DFT results

* gas-phase ion-pair formation e⁻ + MoCpBr2 → MoCpBr⁺ + Br⁻ + e⁻: B2GP-PLYP-D3(BJ)//ωB97X-D3(BJ) (remark: not checked against measurements) thermochemical threshold at 0 K 6.60 eV
* an N vacancy near the interface of Si3N4 on the polar faces of GaN, 1.4 Å into the amorphous Si3N4 from interface 2, the N face, (000-1), of GaN against Si3N4, at a site bonded to 3 Si: HSE (remark: one site in one model; not converged with the cell's size; this method missed its lab check; includes rebonding) mass-weighted displacement ΔQ between charge states +1 and -1 11.5 amu^½ Å
* fcc Cu Σ3(111)[1-10] symmetrical tilt grain boundary with C solute, most stable site, one solute atom per 0.66 nm²: r²SCAN d_min(C-Cu) at the C solute 1.91 Å, Bader charge on the C solute atom -1.01 e, Voronoi volume of the C solute 6.9 Å³
* reaction Rh(acac)3(g) + 7/2 CH3CH(CH3)OH(g) → Rh(s) + Hacac(g) + 7/2 CH3C(CH3)O(g) + 4 CH3CHO(g) + C2H4(g), Hacac: acetylacetone (enol), acac: acetylacetonate: optB88-vdW//rev-vdW-DF2 (remark: this method missed its lab check, putting depositions too far uphill) electronic energy change of the reaction, ΔE 3.78 eV, reaction free energy at 200 °C with each gas at 1 bar -1.41 eV, reaction free energy at 300 °C with each gas at 1 bar -2.35 eV, reaction free energy at 400 °C with each gas at 1 bar -3.29 eV
* ScF3(100) at its fivefold site, reaction ScCl2* + F* → Sc vacancy + ScFCl2(g) at a top Sc atom (originally bonded to 5 F), 1.62 nm² cell: rev-vdW-DF2//r²SCAN+rVV10 (remark: not checked against measurements; a state may be metastable; the vacancy's form may be peculiar to r2SCAN+rVV10) energy to desorb the etch product 4.81 eV
* N-doped amorphous In-Zn-O (one N_O, In:Zn = 2:1), at an O site originally bonded to In at 2.05 Å, In at 2.10 Å, In at 2.20 Å, In at 2.34 Å: HSE06 (relaxed in HSE06) (remark: a learned potential made the glass; not checked against measurements, and a related check on crystals missed; one site in one model) correlation energy U -0.40 eV
* the reaction Al(CH3CH(CH2)CH3)2Cl* → Al(CH3CH(CH2)CH3)Cl* + CH3CH(CH2)CH3* on Al-terminated γ-TiAl(110): r²SCAN+rVV10//rev-vdW-DF2 (remark: the same calculation in rev-vdW-DF2 missed its lab check; no saddle, as the path falls straight to the products; the slab's lower magnetic state isn't used; the top lies below the separated reactants or products) energy barrier of the proposed pathway from the adsorbed reactant -0.03 eV, barrier along the proposed path, relative to the gas-phase reactant -1.70 eV
* L12 Al3Sc, Ge substitutional on Al: GGA-PBEsol (remark: not checked against measurements) lowest principal value of the force dipole tensor (positive when it dilates the crystal) -1.0 eV, intermediate principal elastic dipole component (sign convention: positive = expansive) -1.0 eV, highest principal component of the elastic dipole tensor, P_max (positive for expansion of the host) 0.5 eV
* normal Al-O bond near the interface of a-HfO2 on a-Al2O3, 0.3 Å into the amorphous Al2O3 from interface 2, total charge 0, reaction: among the atoms of Al-O + H2, a step that breaks H-H and forms Hf-H, Hf-H and O-H: HISS + transition-state theory with a kT/h prefactor (remark: one path at one site in one model; a more direct path may be much lower; not checked against measurements) log10 kf (kf in s⁻¹, ZPE-corrected) at 125 °C -4.6, log10 kf (kf in s⁻¹, ZPE-corrected) at 400 °C 2.8, decadic logarithm of the ZPVE-corrected rate constant of the reverse reaction in s⁻¹ at 125 °C 6.9, decadic logarithm of the ZPVE-corrected rate constant of the reverse reaction in s⁻¹ at 400 °C 9.6
* clean Ru(0001), reaction HfCl4 → HfCl3* + Cl* at a full inhibitor layer of trichloro(propyl)silane (bound by Si(nPr)Cl3 → SiC3H7Cl* + 2 Cl*; 1.3 per nm²), less one molecule per cell,, 1.57 nm² cell: optB88-vdW//r²SCAN+rVV10 (remark: not checked against measurements; the inhibitors move aside, over an unknown barrier) final-state energy with products adsorbed, relative to reactants at infinite separation -2.45 eV
* amorphous Si3N4 with 4.3 NH2 and 4.3 NH per nm², reaction N-H* + MoO2(acac)2 → N-MoO2(acac)* + Hacac (MoO2(acac)2 = bis(acetylacetonato)dioxomolybdenum) at a full inhibitor layer of acetylacetone (enol) (bound by Hacac + NH2* → C5H7O2* + NH3; 3.4 per nm²), less one molecule per cell,, 1.16 nm² cell, gas at 10 Pa: transition-state theory on r²SCAN+rVV10 (remark: not checked against measurements; crowded by its periodic images; its edge-sharing tetrahedra may be unusually reactive; one patch of a glass that a learned potential made; the slab has a lower form; with estimated vibrations) log10 of the site-normalised net rate (s⁻¹) at 150 °C, parallel reactions not considered -15.5, log10 of the site-normalised net rate (s⁻¹) at 250 °C, parallel reactions not considered -13.2, log10 of the site-normalised net rate (s⁻¹) at 350 °C, parallel reactions not considered -11.5
* amorphous In-Ga-Zn-O (In:Ga:Zn = 1:1:2), Zn atom (neighbours O at 1.80, 1.87 and 2.01 Å; nearest metal In at 2.81 Å; 2.45 Å from the defect) at an O vacancy (charge +2; the missing O was bonded to 3 In and 1 Zn; nearest metals In at 2.1 Å, In at 2.2 Å, Zn at 2.4 Å, In at 2.8 Å and Zn at 3.5 Å): r²SCAN (remark: not checked against measurements; a learned potential made the glass; includes a lasting rearrangement of the glass; without the cell's charged background, about 0.2 eV higher per unit of positive charge; with the core hole its sign may differ) initial-state Zn 1s core-level shift (CLS) from the mean Zn binding energy in the defect-free film 0.90 eV, initial-state Zn 1s core-level binding energy shift relative to the same atom in the defect-free structure 0.83 eV